compound  symmetry  method  result
Sc2Sb2SeTe5  Cm  PET-OMAD-S (machine-learned potential)  Voigt–Reuss–Hill shear modulus 16.44 GPa; Hill-averaged Young's modulus 40.23 GPa
intermetallic WOs2Al  Fm-3m, #225  PET-OMat-S (machine-learned potential)  Voigt–Reuss–Hill shear modulus 62.26 GPa; Hill-averaged Young's modulus 173.7 GPa; elastic tensor component C11 308.2 GPa; elastic tensor component C12 259.3 GPa; elastic tensor component C44 114.1 GPa; Poisson's ratio ν_H in the Hill approximation 0.395
intermetallic Ni4Mn3Al  Im-3m, #229  MACE-MPA-0 (machine-learned potential)  Voigt–Reuss–Hill shear modulus 56.61 GPa; Hill-averaged Young's modulus 151.8 GPa; elastic tensor component C11 181.7 GPa; elastic tensor component C12 147.5 GPa; elastic tensor component C44 118.7 GPa
Al2InGaO6  P-3m1  MACE-MPA-0 (machine-learned potential)  Voigt–Reuss–Hill shear modulus 89.24 GPa; Hill-averaged Young's modulus 231.1 GPa; elastic tensor component C11 288.9 GPa; elastic tensor component C12 158.5 GPa; elastic tensor component C13 119.0 GPa; elastic tensor component C33 318.4 GPa